Simulation summary

According to OFR2, hexagonal C₂GaW₃ (space group P6₃/mmc, no. 194) (under 4 GPa pressure) has a computed band-gap energy of 0.0 eV.

According to SOGGA, trigonal S₂Se₅TeZr₄ (space group P3m1, no. 156) (biaxially strained by -1.5% in the (0001) plane) has an electronic density of states near the Fermi level (within about 0.4 eV) of 0.210 states/eV per atom.

According to MS-PBEl, monoclinic Nb₂Ni₂Zn₃ (space group C2/m, no. 12) (+2% strain applied along the [010] axis) has an electronic density of states near the Fermi level (within about 0.2 eV) of 0.624 states/eV per atom.

According to WC, hexagonal Co₃Pt (space group P6̄m2, no. 187) has an electronic density of states near the Fermi level (within about 0.2 eV) of 0.918 states/eV per atom, a Fermi-surface average of v_F of 3.354 10⁵ m/s, a spin polarization around the Fermi energy of -63.42 % and a largest atomic spin magnetic moment of 1.735 μ_B.

At the r²SCAN level, hexagonal Co₃GaGe₂ (space group P6/mmm, no. 191) shows an electronic density of states near the Fermi level (within about 0.2 eV) of 0.659 states/eV per atom, a spin polarization around the Fermi energy of -63.69 % and a largest atomic spin magnetic moment of 0.351 μ_B.

According to PBEsol+SOC, tetragonal Al₂CoIr₂MnZr₂ (space group P4̄m2, no. 115) has a net magnetization of 0.0 μB/atom.

According to PBEsol+D3(BJ), triclinic C₁₀H₁₄N₄O₃ (space group P1̄, no. 2) (under 2 GPa pressure) (remark: doubtful) has an orientationally averaged effective hole mass (harmonic average) of 6.644 mₑ.

At the HSE06 level, rhombohedral CdCr₂O₆Ti (space group R3, no. 146) shows a computed band-gap energy of 3.8 eV.

According to PBEsol, monoclinic B₂Cu₂S₃Se (space group C2, no. 5) (42% unlike-species pairs, C2 ordering) has a CBM effective mass of 0.44 mₑ.

According to r²SCAN, tetragonal CaPt₄Sb₄Sr (space group P4mm, no. 99) (biaxially strained by +3% in the (001) plane) (remark: doubtful) has an electronic density of states near the Fermi level (within about 0.2 eV) of 0.503 states/eV per atom and a strain-induced change in total energy of 10.74 meV atom⁻¹.

According to HSE06, monoclinic CdHgMg₄S₆ (space group P2/m, no. 10) has a computed direct band gap of 2.049 eV and an orientationally averaged effective hole mass (harmonic average) of 0.600 mₑ.

According to HSE06, Ta2CoMo6 (space group C2/m) has a cell volume per atom of 16 Å³/atom.

At the PBEsol+DMFT level, HfTa2TiO8 (space group P2/m) (remark: doubtful: differences from other cells or methods may come from unequal k-meshes, smearings or other settings) shows a long-time d-shell moment in the paramagnet (maximum over sites) of 0.867 μ_B, a largest instantaneous d-electron local moment of 1.334 μ_B and a QP mass enhancement of 2.247.

At the HSE06 level, PdGeS (space group Pca21) (+1.5% biaxial strain in the (010) plane) shows an E_onset (α = 10 μm⁻¹) of 1.262 eV, a R at 589 nm of 47.26 %, a real part of the complex refractive index at 589 nm of 4.761, a k at 589 nm of 1.708, a real part of the complex refractive index at 193 nm of 1.664 and a k at 193 nm of 1.843.

At the r²SCAN+rVV10 level, tetragonal FePt₃ (space group I4/mmm, no. 139) (biaxially strained by -0.75% in the (001) plane) shows a direction-averaged in-plane stress σ_ip (positive for tension) of -2.368 GPa.

At the PBEsol level, hexagonal Co₇Ti (space group P6̄m2, no. 187) (remark: doubtful) shows a bulk modulus K of 229 GPa.